First-principles data

Within rev-vdW-DF2, the W_Ti defect 4.7 Å beneath the Si-terminated (111) surface of C54-TiSi2 (axes chosen so that a < b < c) (remark: the clean surface is partly reconstructed) is found to have a distance from W to the nearest Ti of 3.17 Å.